Within derived from r2SCAN, and from the RPA on the lowest face (on RPBE's orbitals, with r2SCAN's relaxation), hexagonal ordered Hf$_{0.5}$Zr$_{0.5}$Ni$_{3}$ [P6$_{3}$/mmc, No. 194] is found to have a ratio of shear modulus times atomic spacing to surface energy by the RPA of 9.0. Within derived from r2SCAN, and from the RPA on the lowest face (on RPBE's orbitals, with r2SCAN's relaxation), cubic Ni$_{2}$ZnSi [Fm-3m, No. 225] is found to have a ratio of shear modulus times atomic spacing to surface energy by the RPA of 8.1.